DFT results

Calculations on C3 Fe2 Y3 in No. 139 with r²SCAN yield a crystal density of 5.34 g/cm^3, a signed distance to the hull of all other phases (positive above) of 91 meV per atom, an atomization energy per atom of 5.82 eV per atom and an electronic density of states at the Fermi level N(EF) of 0.53 per eV per atom.
Calculations on Cu1 Li1 Mn1 S2 in No. 11 with r²SCAN yield a magnetic moment of 0.0 μB per atom.
With HSE06, we obtain for Se1 Te8 in No. 5 a computed minimum direct band gap of 0.73 eV.
Calculations on F1 O1 V1 in No. 62 with r2SCAN+U fit to orders, mean field yield a mean-field Curie temperature from energy mapping of 424 K.
Calculations on UPSe in P4/nmm with r²SCAN yield a crystal density of 8.94 g/cm^3 and an atomization energy per atom of 5.07 eV per atom.
Calculations on La2FeReN5 in P4/mcc with r²SCAN yield a magnetic moment of 0.2 μB per atom.
In experiments on PbF2 (phase not stated), the band gap is 5.8 eV (300 K). Calculations on PbF2 in P31m with HSE06 yield a computed VBM–CBM gap of 4.5 eV.
With r2SCAN+rVV10, we obtain for Ba(OH)F·H2O in No. 26 a magnetic moment of 0.0 μB per atom.